## Ti₂N₂ClF (P2₁/m)
r2SCAN+rVV10 results
volume: 14.7 Å³/atom